DFT results

When monoclinic titanium monoxide (Cm) is calculated with r2SCAN+U, the net magnetization is 0.22 T and the spin polarization at the Fermi level is -9 %.